Simulation summary

[r2SCAN] ZrTi2N2 (space group P-3m1): E_f = -1.54 eV/atom
[HSE06] Al1 Cu1 Se4 Zn2 (space group I-42m): lattice thermal conductivity along the a axis at 300 K from the Boltzmann transport equation with HSE06 = 7.45 W/m-K, BTE-calculated LTC along the b axis at 300 K using HSE06 = 7.45 W/m-K, phonon thermal conductivity along c at 300 K from Boltzmann transport calculations with the HSE06 hybrid functional = 8.14 W/m-K, thermal-conductivity-weighted median phonon mean free path at 300 K from HSE06 BTE calculations = 141.1 nm, average isotopically pure lattice thermal conductivity at 300 K (BTE, HSE06) = 7.80 W/m-K, fractional four-phonon scattering rate Γ_4/Γ_tot of heat-carrying phonons at 300 K from the HSE06 Boltzmann transport equation (BTE) = 14.2 %
[r2SCAN] Hf4 N5 U1 (space group R-3m): E_f = -1.85 eV/atom
[r2SCAN] Ba2LuO4 (space group I4/mmm): average volume per atom = 17.5 Å3/atom
[Eliashberg theory (on r2SCAN's linear response, with PBEsol's spin-orbit correction)] C3 Ta2 Zr1 (space group Immm): ξ_clean (r²SCAN, incl. spin-orbit coupling correction, if any) = 99 nm, r2SCAN λ⟨ω²⟩ with spin-orbit correction where applied = 1224 meV², r2SCAN logarithmically averaged phonon energy ħω_log, with the spin-orbit coupling correction if any = 24.4 meV
[HSE06] Ba2 O3 Pb1 (space group P2_1/c): average volume per atom = 21.1 Å3/atom
[r2SCAN] cubic Sc3In, (110) surface plane: E_surf = 1.43 J/m²
[G0W0 with the Wannier-Mott model (from r2SCAN)] Ag2 Ge1 Hg1 Te4 (space group I-4) (remark: with the binding by the Wannier-Mott model): computed optical band gap (G0W0-BSE) = 0.41 eV, lowest zero-momentum exciton energy E_X (G0W0/BSE) = 0.41 eV
[Boltzmann equation in r2SCAN+D4, with S's mass set to 79] Bi1 S2 (space group C2/m), temperature: 300, mass of: S, mass: 79.0: off-diagonal share of the phonon thermal conductivity at 300 K from r2SCAN Boltzmann transport with one atomic species assigned a different mass = 12.58 %, four-phonon scattering fraction for heat-carrying modes at 300 K from the Boltzmann transport equation with r2SCAN and an altered atomic mass for one element = 12.2 %, phonon MFP at 50% κ_L accumulation at 300 K from the r2SCAN BTE with the atomic mass of one element modified = 17.1 nm, κ_L along a at 300 K (BTE, r2SCAN, one element's mass modified) = 1.31 W/m-K, r2SCAN lattice thermal conductivity κ_lat in the b direction at 300 K from the Boltzmann transport equation with one element's mass altered = 2.00 W/m-K, lattice thermal conductivity along the c axis at 300 K (BTE, r2SCAN, one element's mass modified) = 0.85 W/m-K
[r2SCANh] NdAgTe2 (space group P-421m) (remark: 4f levels left out): computed min. direct gap = 1.65 eV, computed energy gap including spin-orbit interaction = 1.54 eV
[r2SCAN] Al1 In3 P4 (space group P-43m): mass density = 4.23 g/cm3, energy relative to competing phases = 9 meV/atom, energy of cohesion = 3.50 eV/atom
[QSGW] Au2 Ge1 Se4 Sr1 (space group I222): E_g^dir (QSGW) = 2.35 eV